First-principles data

[TASK] F on N's site with added H near the interface of Si3N4 on the polar faces of GaN, 6.1 Å into the GaN from interface 1, the Ga face, (0001), of GaN against Si3N4 (remark: one site in one model; shallow levels aren't counted): energetically favoured charge state with EF at the top of the GaN valence band = 3 e, equilibrium charge state with EF at the conduction band edge of GaN = 1 e
[r2SCAN+rVV10//rev-vdW-DF2] reaction SiH2Cl2* → SiHCl2* + H* on Si-terminated NbSi2(10-12) precovered with 3.9 N(CH3)2 per nm², 1.53 nm² cell (remark: the same calculation in rev-vdW-DF2 missed its lab check on clean surfaces' barriers; an adsorbed state may be short-lived; it may split as it lands; the surface itself rearranges; the layer rearranges into a higher form than its reference, and a lower one may exist; getting through the layer probably has a higher barrier): activation energy from the adsorbed reactant = 0.13 eV
[PBEsol + harmonic transition-state theory on rescaled r2SCAN geometries and vibrations] cubic Au in Fm-3m, No. 225, F interstitial migration, under 1 bar of F2, as if the solution stayed dilute and no compound formed (remark: not checked against measurements): log10 permeability in atoms/(m·s) at 100 °C = 6.9, log10 permeability in atoms/(m·s) at 400 °C = 12.0, log10 permeability in atoms/(m·s) at 800 °C = 14.5
[harmonic transition-state theory on rev-vdW-DF2] reaction AlH2(EtCp)* → AlH2* + (EtCp)* on Al-terminated Ni2Al3(10-11) (remark: this method missed its lab check on barriers; an adsorbate's ring lies on the surface, and has nearly left its metal): log10 of the rate constant of the forward reaction in s⁻¹ at 200 °C = 9.6, log10 of the rate constant of the forward reaction in s⁻¹ at 300 °C = 10.7, log10 of the rate constant of the forward reaction in s⁻¹ at 400 °C = 11.4
[LAK + defect scattering theory] hexagonal VSi2 in P6222, No. 180, H–vacancy defect pair (H_i–v_V) (remark: not checked against measurements; only the initial slope, as a whole at.% may add far less): Tr(Δρ0)/(3c) (c → 0) = 72.5 μΩ cm per at.%
[ωB97M-V/SMD//B3LYP-D4] H2O2 oxidation of the Ge–Ge linkage of Ge(OH)F2-GeH3 (a molecular model of germanium) in water, 3 further explicit waters, etchant at 1 mol/L, multistep oxidation (remark: this method missed its lab check; B3LYP-D4 and ωB97M-V disagree, so the saddle may be misplaced; a lower path may exist; ωB97M-V's barriers for Ge and SiGe are far above those from measured etch rates): Gibbs free energy of activation ΔG‡ at 25 °C for the greatest climb from the reactants or any previously reached minimum = 111.1 kJ mol⁻¹, log₁₀(k_TST/s⁻¹) per bond (25 °C, [etchant] = 1 M) = -6.7, log_10 of the second-order transition-state theory rate constant per bond in M⁻¹ s⁻¹ (25 °C, dilute limit) = -6.7
[ωB97M-V/SMD//B3LYP-D4] reaction of HCl with Al(OH)2(H2O)–SbH2 (model compound for AlSb) that cleaves the Al–Sb linkage in aqueous solution, 3 further explicit waters, etchant at 1 mol/L, its parts already together, a path on which the metal first binds the new group (remark: this method missed its lab check; the change with temperature is unreliable; the metal has fewer neighbors than in many solids, so may react far more easily than its film; the metal may hold too few waters; ωB97M-V's barriers on metals are below measured ones): Gibbs free energy of activation ΔG‡ at 80 °C for the greatest climb from the reactants or any previously reached minimum = 34.7 kJ mol⁻¹, log10 of the pseudo-first-order Eyring rate constant per bond in s⁻¹ at 80 °C and 1 mol/L preassociated etchant = 7.7
[PBEsol on HSE06 geometries] ordered Hf0.5Zr0.5O2 in Pc, No. 7, La–Ta defect pair (La_Hf–Ta_Hf), polar orthorhombic phase, Hf and Zr in alternate (001) planes, charge -1, spin 1/2, about C1 symmetry, nucleus: O with 1 Ta at 2.09 Å, 2 Zr at 2.13 to 2.26 Å and 1 Hf at 2.27 Å, 2.09 Å from the atom with the most spin: ¹⁷O A_iso = 2.03 MHz, ¹⁷O dipolar hyperfine coupling T (A∥ = a_iso + 2T) = -1.95 MHz, electric quadrupole interaction constant eQV_zz/h of O-17 = -1.57 MHz, net spin within the atom's Voronoi cell = 0.022 electrons
[ωB97X-D3(BJ)] complex of Re(C2H5)F5 with Zn(C2H5)F formed when ReF6 and Zn(C2H5)2 exchange ligands in the gas phase, doublet: rhenium–fluorine distance for the bond that the reaction cleaves = 2.03 Å, Mayer bond index of the Re-F bond that the reaction cleaves = 0.51, zinc–carbon distance for the bond that the reaction cleaves = 4.37 Å, Mayer bond index of the Zn-C bond that the reaction cleaves = 0.00, Re–C distance (bond formed in the reaction) = 2.14 Å, MBO of the Re–C bond that forms in the reaction = 0.95
[PBEsol on HSE06 geometries] corundum (Al2O3), Ge–Y defect pair (Ge_Al–Y_Al), charge 0, spin 1/2, about C3 symmetry, nucleus: Y with 6 O at 2.07 to 2.27 Å, part of the defect, 2.98 Å from the atom with the most spin (remark: this charge is never the stable one): net spin within the atom's Voronoi cell = -0.001 electrons
[G0W0@ωB97X-D3(BJ)//ωB97X-D3(BJ)] gaseous NbCl4(NHtBu), name: (tert-butylamido)tetrachloroniobium (remark: not checked against measurements): binding energy of occupied level 19 counted down from the HOMO, degenerate levels counted once = 17.1 eV, binding energy of occupied level 20 counted down from the HOMO, degenerate levels counted once = 19.4 eV, binding energy of occupied level 21 counted down from the HOMO, degenerate levels counted once = 23.1 eV, binding energy of occupied level 22 counted down from the HOMO, degenerate levels counted once = 24.3 eV, binding energy of occupied level 23 counted down from the HOMO, degenerate levels counted once = 24.9 eV, binding energy of occupied level 24 counted down from the HOMO, degenerate levels counted once = 25.0 eV
[RPBE] cubic BP in F-43m, No. 216, in tension along [110], other stresses relaxed (remark: the same calculation in r2SCAN missed its lab check; in r2SCAN an instability sets in before the peak): theoretical tensile strength, taken at the first true-stress peak = 40.5 GPa